Calculated properties

amorphous InGaZnO4 of low density (5.24 g/cm³), O atom (bonded to 1 In and 2 Ga; 3.36 Å from the defect) at an O vacancy holding one H (charge -1; as H on metal; the missing O was bonded to 2 In, 1 Ga and 1 Zn; nearest metals Zn at 1.8 Å, Ga at 1.9 Å, In at 2.0 Å, In at 2.6 Å and In at 3.8 Å) / HSE06 on r2SCAN geometries (remark: such values missed their lab check; a learned potential made the glass; it may ionize in a larger cell; metals trap two of the electrons, and in HSE06 such forms are almost never as stable as charge +1) / ¹⁷O quadrupolar coupling constant C_Q 6.12 MHz